Q: What does r2SCAN+rVV10 give for V4SiTe8 (space group F-43m)?
A: The fractional change in magnetic moment per fractional change in volume is 0.45 and the inverse volume compressibility is 51.0 GPa.